Calculated properties

- AuSiAs (P1), silicon-site phosphorus (site 2 of 2), 1 of 12 replaced: PET-MAD-S 1.6 (machine-learned potential) substitution energy E_sub -0.3 eV
- MgZrRuRh (P4mm), Sn substituting for Mg, 1 in 8: PET-OMat-S (machine-learned potential) substitution energy E_sub -0.8 eV
- LaGaSbBi (P2₁), bismuth-site germanium, 1 of 8 replaced: HSE06 hybrid DFT (remark: doubtful: it includes the strain energy of another functional's geometry) substitution energy E_sub 0.7 eV
- HP3-SiS₂, silicon-site indium, 1 of 16 replaced: mBEEF (remark: doubtful: it includes the strain energy of another functional's geometry) substitution energy E_sub 2.2 eV